First-principles data

LAK on r2SCAN geometries gives an In atom (bonded to 5 O and 1 H; to 6 O without the defect; 2.28 Å from the defect) at an O vacancy holding one H (charge +1; as H on metal; the missing O was bonded to 1 In, 2 Ga and 1 Zn; nearest metals Ga at 1.8 Å, Zn at 2.1 Å, In at 2.3 Å, Ga at 2.3 Å and Ga at 3.4 Å) in InGaZnO4 in the amorphous state (remark: such values missed their lab check, which had only other elements; a learned potential made the glass; the sign means little, as η is near 1) a ¹¹⁵In quadrupolar coupling constant C_Q of 250 MHz.

LAK on r2SCAN geometries gives an In atom (bonded to 5 O at 2.08 to 2.29 Å) in amorphous oxide with a metal composition of In:Ga:Zn = 2:1:1 (non-defective cell, melt-quench realization 5) (remark: such values missed their lab check, which had only other elements; a learned potential made the glass) a ¹¹⁵In quadrupolar coupling constant C_Q of 116 MHz.

LAK on r2SCAN geometries gives an In atom (bonded to 5 O; 2.48 Å from the defect) at interstitial H (charge -1; as a hydroxyl; nearest metals In at 2.5 Å, In at 2.5 Å, In at 2.6 Å, In at 2.8 Å and In at 2.8 Å) in In2O3 in the amorphous state (remark: such values missed their lab check, which had only other elements; a learned potential made the glass; it may ionize in a larger cell; metals trap two of the electrons, and in HSE06 such forms are almost never as stable as charge +1; includes a lasting rearrangement of the glass) a ¹¹⁵In quadrupolar coupling constant C_Q of 264 MHz.

LAK on r2SCAN geometries predicts that an In atom (bonded to 6 O; 3.09 Å from the defect) at interstitial H (charge +1; as a hydroxyl; nearest metals Zn at 2.2 Å, Zn at 2.5 Å, In at 2.6 Å, In at 2.7 Å and Ga at 2.9 Å) in amorphous oxide with a metal composition of In:Ga:Zn = 5:1:6 (remark: such values missed their lab check, which had only other elements; a learned potential made the glass) has a ¹¹⁵In quadrupolar coupling constant C_Q of -188 MHz.

r²SCAN predicts that an In atom (bonded to 6 O; 3.50 Å from the defect) (the higher in coupling of 2 such) at an O vacancy holding two H (charge +2; as one H on metal and a hydroxyl; the missing O was bonded to 1 In and 2 Ga; nearest metals Ga at 1.7 Å, Ga at 2.2 Å, In at 2.4 Å, In at 3.2 Å and Ga at 3.4 Å) in amorphous In-Ga-O with In:Ga = 3:1 (remark: such values missed their lab check, which had only other elements; a learned potential made the glass; includes a lasting rearrangement of the glass) has a ¹¹⁵In quadrupolar coupling constant C_Q of 243 MHz and an electric field gradient asymmetry parameter of 0.88.

LAK on r2SCAN geometries predicts that an In atom (bonded to 4 O; to 5 O without the defect; 3.01 Å from the defect) at an O vacancy holding one H (charge -1; as H on metal; the missing O was bonded to 2 Ga and 1 Zn; nearest metals Ga at 1.6 Å, Zn at 2.0 Å, In at 3.0 Å, Zn at 3.2 Å and Zn at 3.4 Å) in amorphous oxide with a metal composition of In:Ga:Zn = 1:1:2 (remark: such values missed their lab check, which had only other elements; a learned potential made the glass; it may ionize in a larger cell; metals trap two of the electrons, and in HSE06 such forms are almost never as stable as charge +1; includes a lasting rearrangement of the glass) has a ¹¹⁵In quadrupolar coupling constant C_Q of -264 MHz.

r²SCAN predicts that an In atom (bonded to 5 O; 3.91 Å from the defect) at an O vacancy holding two H (charge 0; as two H on metals; the missing O was bonded to 2 In and 1 Zn; nearest metals Zn at 1.9 Å, In at 2.0 Å, In at 2.1 Å, In at 3.1 Å and In at 3.4 Å) in amorphous In-Zn oxide (In:Zn = 1:1) (remark: such values missed their lab check, which had only other elements; a learned potential made the glass; includes a lasting rearrangement of the glass) has a ¹¹⁵In quadrupolar coupling constant C_Q of -208 MHz and an electric field gradient asymmetry parameter of 0.19.

HSE06 on r2SCAN geometries predicts that an In atom (bonded to 6 O and 1 H; to 6 O without the defect; 2.38 Å from the defect) at interstitial H (charge -1; as H on metal; nearest metals In at 1.7 Å, In at 2.4 Å, In at 3.1 Å, Zn at 3.3 Å and Zn at 3.6 Å) in amorphous In-Ga-Zn oxide (In:Ga:Zn = 4:2:3) (remark: such values missed their lab check, which had only other elements; a learned potential made the glass; usually not the lowest form at this charge) has a ¹¹⁵In quadrupolar coupling constant C_Q of -337 MHz.